Calculated properties

Co2GdB2 (No. 139); r2SCAN; density of states at the Fermi level: 0.33 per eV per atom
Sn4Pd5Mg4 (No. 160); r2SCAN; density of states at the Fermi level: 0.40 per eV per atom
MgAlB14 (Imma); r2SCAN; density of states at the Fermi level: 0.073 per eV per atom
NbHf2Mg (No. 123); r2SCAN; density of states at the Fermi level: 1.08 per eV per atom
LaAl2 (lanthanum dialuminide) (No. 74); r2SCAN; density of states at the Fermi level: 0.67 per eV per atom
Al4CoBaSi2 (No. 123); r2SCAN; density of states at the Fermi level: 0.29 per eV per atom
Ir7Lu4Ge6 (No. 229); r2SCAN; density of states at the Fermi level: 0.29 per eV per atom
Sn3NiSr2 (No. 69); r2SCAN; density of states at the Fermi level: 0.48 per eV per atom
LaPdAl4Ge2 (R-3m); r2SCAN; density of states at the Fermi level: 0.20 per eV per atom
NbSiP (I4/mmm); r2SCAN; density of states at the Fermi level: 0.38 per eV per atom
InTi3N (No. 65); r2SCAN; density of states at the Fermi level: 0.66 per eV per atom
SrPd2Au3 (P6/mmm); r2SCAN; density of states at the Fermi level: 0.26 per eV per atom
Sr6PtAu2 (Pnnm); r2SCAN; density of states at the Fermi level: 0.36 per eV per atom
AuMg2Sc (No. 63); r2SCAN; density of states at the Fermi level: 0.63 per eV per atom
Cu2Hf4O (No. 227); r2SCAN; density of states at the Fermi level: 0.59 per eV per atom
Ga3MnLa (No. 119); r2SCAN; density of states at the Fermi level: 0.36 per eV per atom